DFT results

compound & space group & system & method & remark & result \\
\hline
GaP & - & hydrogen interstitial migration, path: the lowest for long-range travel, charge -1 & r2SCAN meta-GGA & not checked against measurements & minimum eigenvalue of ΔP$_{ij}$ = P$_{ij}$(saddle) − ⟨P$_{ij}$(ground state)⟩, averaged over orientations, P being the elastic dipole tensor (positive for expansion) -5.6 eV; middle eigenvalue of ΔP = P$_{saddle}$ − ⟨P$_{ground}$ state⟩, with ⟨ ⟩ the average over orientations (positive for lattice expansion) 2.5 eV; maximum eigenvalue of the elastic dipole difference P$_{saddle}$ − ⟨P$_{gs}$⟩, with ⟨ ⟩ the average over orientations (positive = expansive) 2.5 eV \\
undercoordinated Si atom with three Si neighbours near the interface of a HfO$_2$/SiO$_2$ stack on Si(001) & - & 0.6 Å into the Si from interface 4, the lower (001) face of Si against SiO2, total charge 0, reaction: Si• + HF → Si-F + H & r²SCAN + transition-state theory with a kT/h prefactor & one path at one site in one model; the released atom ends up bonded, not free; the reactants have a lower arrangement; not checked against measurements & common logarithm of the forward rate coefficient in s⁻¹, with zero-point correction, at 125 °C -1.5; common logarithm of the forward rate coefficient in s⁻¹, with zero-point correction, at 400 °C 4.6 \\
gaseous ZnH(nPr) & - & - & PBE0-D3(BJ) & - & μ 0.75 D; HOMO energy level -7.07 eV; calculated ΔE$_{HOMO}$-LUMO 6.59 eV; zero-point correction 260.4 kJ mol⁻¹; standard molar entropy at 298 K 332 J/(mol K); wavenumber of the strongest IR-active mode in the harmonic approximation 1923 cm^-1 \\
WOCl4 adsorbed on hydroxylated α-Al2O3(0001), with 15.3 bridging OH per nm² & - & coverage 0.73 per nm², intact & ωB97M-V//r²SCAN+rVV10 & not checked against measurements; a bond of the surface opens & adsorbate binding energy E$_b$ (more negative = stronger binding) -1.07 eV \\
wurtzite-structure GaN with 41.7% of its cation sites occupied by Er & - & 0 GPa, one Ga$_{28}$Er$_{20}$N$_{48}$ quasirandom supercell, spatially uniform +P to −P switching through P6_3/mmc & r²SCAN+rVV10 & not checked against measurements & polarization reversal barrier 184.4 meV per formula unit; energy offset of the reversed-polarization state from the starting state, without dopant migration -7.3 meV per formula unit; spontaneous polarization P$_s$ (half the switched charge along c) 102.5 μC/cm² \\
amorphous In-Ga-Zn oxide (In:Ga:Zn = 1:3:6) & - & O atom (bonded to 1 Ga and 3 Zn; 3.48 Å from the defect) at interstitial H (charge +1; as a hydroxyl; nearest metals Ga at 2.4 Å, Zn at 2.4 Å, Ga at 2.6 Å, In at 2.9 Å and Ga at 3.1 Å) & r2SCAN meta-GGA & not checked against measurements; a learned potential made the glass; without the cell's charged background, about 0.2 eV higher per unit of positive charge; with the core hole its sign may differ & initial-state contribution to the O 1s binding energy shift from the average over O atoms in the defect-free film 0.58 eV; initial-state ΔBE(O 1s) vs. the same atom without the defect 0.13 eV \\
m-HfO$_2$ & - & chromium-for-hafnium substitution, total spin moment of 2 μB in the 0 charge state and 3 μB in the -1 charge state & HISS & such barriers missed their lab check, and real ones can be far lower & classical barrier for electron capture at charge state 0 (configuration-coordinate diagram) 2.19 eV \\
diffusive transport of Ti in a bulk bcc Mo matrix & - & - & r2SCAN meta-GGA & this method missed its lab check & migration energy of the Ti–vacancy pair on Mo sites 1.49 eV \\
gas-phase dissociative ionization e⁻ + HfCl4(SMe2) → HfCl4 + Me2S⁺ + 2 e⁻ & - & - & ωB97M-V//ωB97X-D3(BJ) & not checked against measurements & thermochemical threshold E$_{th}$(0 K) 9.35 eV \\
CaPt$_5$ & P6/mmm, #191 & - & HSE06 hybrid DFT & not checked against measurements & total Fermi surface area, summed over both spins 26.8 Å⁻²; average carrier speed at the Fermi level 7.53 ×10⁵ m/s; density of states at the Fermi level 0.433 states/(eV atom) \\
the gas-phase dissociative ionization e⁻ + SnEt3 → SnEt2⁺ + C2H5 + 2 e⁻ & - & - & r²SCAN-D4//ωB97X-D3(BJ) & not checked against measurements & thermochemical threshold E$_{th}$(0 K) 8.67 eV \\
gaseous AlCl2Br⁻ & - & doublet, anion of: bromodichloroaluminium & ωB97X-D3(BJ) & - & energy of zero-point vibrations 0.100 eV \\
Ca and Ge co-doped wurtzite AlN (4.17% and 4.17% of cation sites, respectively) & - & single-domain, fully relaxed Al$_{44}$Ca$_2$Ge$_2$N$_{48}$ supercell, one special quasi-random structure & DFT (PBEsol) & not checked against measurements & elastic stiffness coefficient c11 (Voigt notation) 352 GPa; elastic stiffness coefficient c12 (Voigt notation) 132 GPa; elastic stiffness coefficient c13 (Voigt notation) 108 GPa; elastic stiffness coefficient c33 (Voigt notation) 331 GPa; elastic stiffness coefficient c44 (Voigt notation) 103 GPa \\
cyclo[C(CHCH$_2$)CCCHCH] adsorbate on the Si-terminated (111) surface of NiSi$_2$ & - & - & rev-vdW-DF2 & this method missed its lab check & formation energy (reference species: CH$_4$(g), H$_2$(g)) 8.15 eV \\
CHCHC adsorbed on Rh(111) precovered with 4.0 CH3C per nm² & - & 1.01 nm² cell & RPBE//rev-vdW-DF2 & the same calculation in rev-vdW-DF2 missed its lab check on clean surfaces & formation energy (reference species: CH$_4$(g), H$_2$(g)) 4.62 eV; coverage-induced change in adsorption energy from the clean surface (positive if weaker) 0.39 eV \\
clean Cu(100) surface & - & O atom (bonded to 4 Cu of the surface) of reacted O3 (split into O (on Cu) and O2 (on Cu)), θ = 0.99 nm⁻² & PBEsol ΔSCF on r²SCAN+rVV10 geometries & not checked against measurements; other products may be lower & shift in the oxygen 1s binding energy with respect to oxygen bonded to oxygen in gaseous O$_3$, once the adsorbate-free surface's work function is added -7.74 eV \\
LaPd & Cmcm, #63 & at the r2SCAN equilibrium geometry, lattice constants ordered a < c < b & r2SCAN meta-GGA & - & Sharvin conductance per unit area through the (111) plane 0.658 ×10¹⁵ S/m² \\
one adsorbed Ru atom at a B-type step (triangular, {111}-like step face) on Ru(0001) & - & - & RPBE & the same calculation in r2SCAN+rVV10 missed its lab check on barriers; functionals disagree on its spin & hopping activation energy on the upper side of the step, on the terrace 0.570 eV; E$_d$ for hopping along the lower side of the step edge 0.581 eV; step-descent barrier by hopping, from the upper step edge 0.507 eV; additional step-edge barrier for hopping down, taken as descent saddle energy minus terrace saddle energy 0.177 eV; E$_{ex}$ for descent of the step (from the upper edge) 0.568 eV; excess energy of the exchange-descent transition state over the terrace-diffusion transition state 0.238 eV \\
gaseous germylene (GeH2) & - & Ge atom (bonded to 2 H), gas phase, single molecule & PBEsol ΔSCF on r²SCAN+rVV10 geometries & a 3p hole stands in for the 3d one & Ge 3d5/2 ionization potential (IP, relative to vacuum, aligned to one experimental line) 37.60 eV; Ge 3d5/2 CLS relative to Ge coordinated to 4 H in an isolated GeH$_4$ molecule 0.75 eV \\
Si(111), with one H on each top Si atom & - & reaction Si-H* + AlMe3 → Si-AlMe2* + CH4 (ligand exchange on a hydrogen-ended surface), 1.15 nm² cell & r²SCAN+rVV10 & - & zero-point vibrational energy (ZPVE) correction to the barrier from the adsorbed state 0.01 eV; ΔZPE‡ relative to the separated reactants 0.04 eV; ZPE contribution to the adsorption energy of the intact reactant 0.02 eV; ΔE$_{ZPE}$ of reaction, separated products minus separated reactants 0.09 eV \\
the reactant complex of the gas-phase ligand exchange MoBr4 + SiH2Cl2 → MoBr3Cl + SiH2BrCl & - & triplet & ωB97X-D3(BJ) & - & Si–Br separation for the bond created by the reaction 3.63 Å; Mayer bond index of the Si-Br bond that the reaction creates 0.00 \\
amorphous Si$_3$N$_4$ film surface (4.3 NH$_2$/nm² and 4.3 NH/nm²) against amorphous SiO$_2$ film surface (4.1 OH/nm²) & - & initial uptake of tricarbonyl(trimethylenemethane)ruthenium after the inhibitor acetylacetone (enol) (100 Pa; a full layer wherever it stays), precursor partial pressure 10 Pa & transition-state theory on optB88-vdW//r²SCAN+rVV10 (no better than guessing on published processes) & r2SCAN+rVV10 missed its lab check on sticking probabilities; first steps on ideal surfaces, not a film's selectivity; one patch of a glass that a learned potential made; the limits are for a further step that takes 1 s or no time; the reference surface relaxed to a lower form; the slab has a lower form; this approach missed its lab check on selectivity & lower bound on log10 of the Si$_3$N$_4$:SiO$_2$ uptake-rate ratio at 250 °C -12.0; lower bound on log10 of the Si$_3$N$_4$:SiO$_2$ uptake-rate ratio at 350 °C -9.8; upper limit of the common logarithm of the ratio of the uptake rate on Si$_3$N$_4$ to that on SiO$_2$ at 250 °C -9.7; upper limit of the common logarithm of the ratio of the uptake rate on Si$_3$N$_4$ to that on SiO$_2$ at 350 °C -5.9 \\
rutile-structured TiO$_2$ with 1 scandium substituted for titanium and 1 interstitially incorporated hydrogen per 16 formula units & - & lowest-energy configuration found, zero stress, space group P1 & DD-PBE0 on r²SCAN+rVV10 geometries & not checked against measurements; the rutile cell can't hold a distortion that may lower it & calculated energy band gap 3.16 eV \\
P-doped 2H-MoSe$_2$ (P63/mmc) with 1.56% of Se sites substituted (5.0×10²⁰ cm⁻³) & - & layered bulk crystal, periodic neutral dopants, pristine r2SCAN+rVV10 cell, no SOC & r²SCAN on r²SCAN+rVV10 geometries & not checked against measurements & ΔE$_V$ on doping (host-core aligned) 0.083 eV; retained spectral weight at the valence band maximum (VBM) 91 %; proportion of the VBM wavefunction residing on P 3.8 %; doping-induced conduction band edge shift (aligned at the host cores) 0.023 eV; conduction-band-edge spectral weight after doping 99 %; phosphorus character of the conduction band edge 0.2 % \\
amorphous In-Ga oxide (In:Ga = 1:2) & - & In atom (neighbours O at 2.05, 2.11, 2.13, 2.13, 2.16 and 2.39 Å; nearest metal Ga at 3.10 Å; 4.7 Å from the defect) at an O vacancy holding one H (charge 0; as H on metal; the missing O was bonded to 2 In and 1 Ga; nearest metals Ga at 1.8 Å, In at 2.2 Å, In at 2.3 Å, Ga at 3.0 Å and Ga at 3.4 Å) & HSE06 on r²SCAN geometries & not checked against measurements; a learned potential made the glass; this method's Ga and In couplings were 30 to 70% too small in two measured radicals; the isotropic part lacks core polarization; this form is never the stable one in HSE06 & isotropic hyperfine parameter a for In-115 51.4 MHz; weakest principal hyperfine coupling to the indium-115 nucleus 49.0 MHz; ¹¹⁵In HFCC (intermediate-magnitude principal component) 49.3 MHz; A$_{max}$(¹¹⁵In) (hyperfine principal value of largest magnitude) 56.0 MHz \\
AlN(0001) surface precovered with 3/4 ML NH$_2$ and 1/4 ML NH$_3$ atop Al, with 1.0 HF per nm² then adsorbed & - & 1.00 nm² surface cell & r²SCAN+rVV10 & from a provisional projection; the polar slab has an unscreened field & mean ICOHP in the starting surface of the aluminum–nitrogen back bonds that remain intact, surface Al subsequently bonded to 1 added F -5.86 eV; ICOHP_avg,after of retained Al–N back bonds for surface Al coordinated by 1 added F -5.73 eV \\
wurtzite Al0.83Sc0.17N with In on 4.17% of the cation sites & - & stress-free, one quasi-random Al38Sc8In2N48 cell, uniform polarization reversal through the layered hexagonal structure & HSE06 on r²SCAN+rVV10 geometries & - & calculated energy band gap (at the transition state) 3.55 eV \\
alpha-quartz SiO2 & P3221 & As on Si's site next to interstitial F, charge +1, spin 1/2, about C1 symmetry, nucleus: As with 4 O at 1.68 to 1.69 Å, part of the defect, 2.35 Å from the atom with the most spin & HSE06 hybrid DFT & the isotropic part lacks core polarization; in a test radical the isotropic part was over 25% off the all-electron value & principal HFCC A(⁷⁵As), smallest in magnitude -10.4 MHz; ⁷⁵As A-tensor principal value (second largest in magnitude) -10.8 MHz; largest-magnitude principal value of the ⁷⁵As hyperfine tensor -13.5 MHz \\
the aqueous oxidation of the Si-Si bond of Si(SiH3)(OH)2-SiH3 (a cluster model of silicon) by H2O2 with HCl & - & 3 further explicit waters, etchant at 1 mol/L, its parts already together, multistep oxidation & ωB97M-V/C-PCM//B3LYP-D4 & this method missed its lab check; in ωB97M-V/SMD it lies below a neighboring minimum, so is no barrier from that side & free energy of TS1 (Si–O formation with H transfer) relative to the isolated reactants at 25 °C 50.0 kJ mol⁻¹ \\
Ir & Fm-3m, #225 & freestanding (110) thin film (t = 1.09 nm), 8 atomic planes, ordered array of 9.5 N adatoms per nm² on the upper surface & r2SCAN meta-GGA & this method missed its lab check on elements' work functions; the adsorbed layer is unstable against desorbing as molecules & average work function of the top and bottom surfaces 5.21 eV \\
wurtzite-structure AlN with 33.3% of its cation sites occupied by La & - & fully relaxed Al$_{32}$La$_{16}$N$_{48}$ supercell, one special quasi-random structure & DFT (PBEsol) & the same calculation in HSE06 missed its lab check & calculated energy band gap (counting any defect levels) 1.72 eV \\
fragmentation of gaseous Rh(PF$_3$)$_3$ into Rh(PF$_3$)$_2$ and PF$_3$⁻ upon electron capture & - & - & B2GP-PLYP-D3(BJ)//ωB97X-D3(BJ) & not checked against measurements & thermochemical threshold E$_{th}$(0 K) 1.79 eV \\